Calculated properties

Formula	System	Method	Remark	E(TS) − E(adsorbed reactants) [eV]	Transition-state energy relative to the separated reactants [eV]	Ea,rev (from adsorbed products) [eV]
SiO2(101) (α-cristobalite, 4.9 single silanols/nm²)	reaction O-SiH3* + H2Se → O-SiH2(SeH)* + H2 (co-reactant's ligand exchange; following O-H* + SiH3(NiPr2) → O-SiH3* + HNiPr2; the grafted Si is bonded to one O of the surface), 1.63 nm² supercell	rev-vdW-DF2//r2SCAN+rVV10	r2SCAN+rVV10 missed its lab check on barriers	1.58	1.20	2.01